[r2SCAN+rVV10] InGaTe2 (P-3m1), (0001) surface: ionization energy = 5.20 eV
[DFT (r2SCAN)] tetragonal CsSrCaLaMg₈Al₈N₁₆ (I4̄, tetragonal), (210) surface plane: ionization energy = 2.87 eV
[DFT (r2SCAN)] cubic Ba₂CuNbO₆ (Fm3̄m, cubic), (111) surface plane: ionization energy = 4.86 eV
[DFT (r2SCAN)] trigonal Li₂NbF₆ (P3̄1m, trigonal), (101̄0) surface plane: ionization energy = 3.74 eV